Pb₄Ti₂ZrSnO₁₂ in Fmm2 | PBEsol (remark: doubtful: the cell and its end members may not have kept one structure) | Pb₂TiSnO₆–Pb₂TiZrO₆ mixing energy (Pmm2 endmembers as reference): -8.396 meV/atom